Q: What does HISS + one-dimensional multiphonon theory with HSE06 coupling give for the vacancy–Ti complex (V_N–Ti_Si) in beta-trisilicon tetranitride [P6₃/m] (3-fold Si-coordinated N site, mean distance 1.73 Å, total magnetic moment 0 μB for q = +3 and 1 μB for q = +2, metastable configuration for q = +2) (remark: it has rearranged away from the named sites; one charge is never the lowest (negative U); the repulsion is overstated; such values missed their lab check badly, and real capture can be far faster)?
A: The direct multiphonon capture cross-section at 300 K (hole capture at charge +2) is 2e-24 cm².

Task: estimate the HSE06 + one-dimensional multiphonon theory result for the Sc–F complex (Sc_Ga–F_N) in wurtzite gallium mononitride [P6₃mc] (μ_tot(q = +1) = 1 μB, μ_tot(q = 0) = 0 μB) (remark: one charge is never the lowest (negative U); it has rearranged away from the named sites; near or past the s-wave limit, so it only shows fast capture; such values missed their lab check badly, and real capture can be far faster).
Answer: direct multiphonon capture cross-section at 300 K (electron capture at charge +1) 1.4e-12 cm², direct multiphonon capture cross-section at 150 K (electron capture at charge +1) 3.1e-12 cm², direct multiphonon capture cross-section at 450 K (electron capture at charge +1) 8.7e-13 cm², direct multiphonon capture coefficient at 300 K (electron capture at charge +1) 3.7e-05 cm³/s and activation energy of the capture cross-section near 300 K (electron capture at charge +1) -0.03 eV

Task: estimate the DD-r2SCAN + one-dimensional multiphonon theory with HSE06 coupling result for vanadium (V, which isn't a vacancy) on Zr's site in monoclinic ZrO2 [P21/c] (net spin 1 μB at charge +2 and 0 μB at charge +1) (remark: the same atoms are lower as another defect; the host also self-traps holes; from an extrapolated curve; such values missed their lab check badly, and real capture can be far faster).
Answer: direct multiphonon capture cross-section at 300 K (hole capture at charge +1) 7.3e-18 cm²

Task: estimate the HSE06 + one-dimensional multiphonon theory result for the vacancy–Sn complex (V_Zn–Sn_Ga) in monoclinic indium gallium zinc oxide [P2/m] (ordered cation arrangement, net magnetization 1 μB (q = +2), 0 μB (q = +1)) (remark: one charge is never the lowest (negative U); the carrier changes its orbital on the way; other routes probably dominate; such values missed their lab check badly, and real capture can be far faster).
Answer: direct multiphonon capture cross-section at 300 K (electron capture at charge +2) 5.4e-15 cm², direct multiphonon capture cross-section at 150 K (electron capture at charge +2) 7.5e-15 cm², direct multiphonon capture cross-section at 450 K (electron capture at charge +2) 4.3e-15 cm², direct multiphonon capture coefficient at 300 K (electron capture at charge +2) 1.3e-07 cm³/s and activation energy of the capture cross-section near 300 K (electron capture at charge +2) -0.01 eV

Task: estimate the r2SCAN + one-dimensional multiphonon theory with HSE06 coupling result for the H–Ca complex (Hᵢ–Ca_Al) in wurtzite aluminium nitride (μ_tot(q = +1) = 1 μB, μ_tot(q = 0) = 0 μB) (remark: such values missed their lab check badly, and real capture can be far faster).
Answer: direct multiphonon capture cross-section at 300 K (hole capture at charge 0) 4.6e-16 cm²

Q: What does HISS + one-dimensional multiphonon theory with HSE06 coupling give for the H–vacancy complex (Hᵢ–V_Si) in 4H-carborundum [P6₃mc] (at the k site of Si, total magnetic moment 1 μ_B for q = -2 and 0 μ_B for q = -3) (remark: such values missed their lab check badly, and real capture can be far faster)?
A: The direct multiphonon capture cross-section at 300 K (electron capture at charge -2) is 1.3e-19 cm².

Q: What does DD-r2SCAN + one-dimensional multiphonon theory with HSE06 coupling give for an O-site vacancy (V_O) in rutile titanium(IV) oxide [P4₂/mnm] (μ_tot(q = +1) = 1 μB, μ_tot(q = 0) = 2 μB) (remark: depends on the cell's size; from an extrapolated curve; other routes probably dominate; such values missed their lab check badly, and real capture can be far faster)?
A: The direct multiphonon capture cross-section at 300 K (electron capture at charge +1) is 8.5e-16 cm².

Task: estimate the HISS + one-dimensional multiphonon theory with HSE06 coupling result for In on Si's site next to Sn on Si's site in diamond cubic Si [Fd-3m] (net spin 1 μB at charge 0 and 0 μB at charge -1) (remark: the pair isn't bound at some charges; from an extrapolated curve; other routes probably dominate; such values missed their lab check badly, and real capture can be far faster).
Answer: direct multiphonon capture cross-section at 300 K (hole capture at charge -1) 1.3e-15 cm²

Q: What does HSE06 + one-dimensional multiphonon theory give for Na on Al's site in α-Al2O3 [R-3c] (net spin 3 μB at charge +1 and 2 μB at charge 0) (remark: the spin is unsure; the carrier changes its orbital on the way; from an extrapolated curve; such values missed their lab check badly, and real capture can be far faster)?
A: The direct multiphonon capture cross-section at 300 K (hole capture at charge 0) is 7.7e-16 cm², the direct multiphonon capture cross-section at 150 K (hole capture at charge 0) is 1e-15 cm², the direct multiphonon capture cross-section at 450 K (hole capture at charge 0) is 6.8e-16 cm², the direct multiphonon capture coefficient at 300 K (hole capture at charge 0) is 6.2e-09 cm³/s and the activation energy of the capture cross-section near 300 K (hole capture at charge 0) is -0.01 eV.

Task: estimate the r2SCAN + one-dimensional multiphonon theory with HSE06 coupling result for vanadium on the La site in A-lanthanum sesquioxide (μ_tot(q = +1) = 1 μB, μ_tot(q = 0) = 2 μB) (remark: the host also self-traps holes; from an extrapolated curve; such values missed their lab check badly, and real capture can be far faster).
Answer: direct multiphonon capture cross-section at 300 K (hole capture at charge 0) 1.7e-19 cm²